triclinic Ca2MnN3 (P-1) by r2SCAN meta-GGA (remark: doubtful) => lowest zone-centre optic mode frequency (negative when imaginary) 124.2 1/cm
tetragonal VW2Si6 (I4/mmm), Ta_V defect, substitution level 1/4 by SCAN+rVV10 (remark: doubtful: it includes the strain energy of another functional's geometry) => substitutional energy 0.25 eV
chalcopyrite silver gallium sulfide (I-42d) by DFT-LDA => computed energy gap 0.85 eV [experimental value: band gap 2.6 eV (chalcopyrite, direct, approximate)]
BaZnGe, (11-20)-oriented film, t ≈ 9 Å, outermost Ba atoms replaced with Sr by r2SCAN meta-GGA => EA 3.35 eV